Crystal  Symmetry  Method  V/N [Å³/atom]
Ag1 Lu1 Te2  P3m1, No. 156  r2SCANh  31.0